First-principles data

We ran PET-MAD-S 1.6 (machine-learned potential) on SiC (P63/mmc) and found that its ΔE (vs. R3m phase) is 887.1 meV per atom. We ran revTPSS on ZnS (P6_3/mmc) (remark: doubtful: it includes the strain energy of another functional's geometry) and found that its ΔE (vs. R3m phase) is 236.5 meV per atom. When 4H-GeC (starting from the P63mc structure) is calculated with r2SCAN meta-GGA, the ΔE (vs. R3m phase) is 0.28 meV per atom. We ran DFT-LDA on LiAgO (F-43m) (remark: doubtful: it includes the strain energy of another functional's geometry) and found that its ΔE (vs. R3m phase) is 156.1 meV per atom.